Simulation summary

crystal & space group & case & functional & length of the defect's C-C bond [Å] & total spin magnetic moment [μB] \\
\hline
4H-SiC & P63mc & As on Si's site next to interstitial C, 4H polytype, charge -1, C1 symmetry & r2SCAN & 1.454 & 0 \\
tungstenite (tungsten(IV) sulfide) & P6$_3$/mmc & C–C defect pair (CS–CS), 2H polytype, at the measured lattice, charge -1, D3h symmetry & r2SCAN & 1.749 & 1 \\